Calculated properties

Crystal & Symmetry & Functional & G-modulus [GPa] & E-modulus [GPa] & Poisson's ratio (μ) & Density [g/cm^3] & Bulk modulus of elasticity [GPa] & A$_U$ \\
\hline
ZrSnTe$_4$ & Cmc2$_1$, no. 36 & r2SCAN+rVV10 & 16.9 & 41.5 & 0.23 & 6.23 & 23.1 & 0.97 \\